First-principles data

Task: estimate the r2SCAN+DMFT at 600 K with a fixed double counting, paramagnetic result for Ga<sub>6</sub>CoLa [P4/mmm] (double counting: fixed, bands: r2scan, kelvin: 600).
Answer: paramagnet's gap by DMFT 0.0 eV, mass enhancement by DMFT 1.13, electronic heat capacity coefficient γ by DMFT, per formula unit 6.8 mJ/(mol K²), paramagnet's largest lasting local moment along one axis by DMFT 0.11 μB and largest instantaneous local moment along one axis by DMFT 1.34 μB

Task: estimate the PBEsol+DMFT at 600 K with a fixed double counting, paramagnetic result for Co2Be [I4/mmm].
Answer: paramagnet's gap by DMFT 0.0 eV, mass enhancement by DMFT 2.01, electronic heat capacity coefficient γ by DMFT, per formula unit 19.9 mJ/(mol K²), largest instantaneous local moment along one axis by DMFT 1.64 μB and paramagnet's largest lasting local moment along one axis by DMFT 0.82 μB

Task: estimate the PBEsol+DMFT at 600 K, paramagnetic result for Rh<sub>3</sub>GaFeCu<sub>3</sub>O<sub>9</sub> [P3m1] (double counting: following, bands: pbesol, kelvin: 600).
Answer: paramagnet's gap by DMFT 1.5 eV, paramagnet's largest lasting local moment along one axis by DMFT 4.59 μB and largest instantaneous local moment along one axis by DMFT 4.63 μB

Q: What does r2SCAN+DMFT at 600 K with a fixed double counting, paramagnetic give for MnSi2 [P4/mmm] (double counting: fixed, bands: r2scan, kelvin: 600)?
A: The paramagnet's gap by DMFT is 0.0 eV.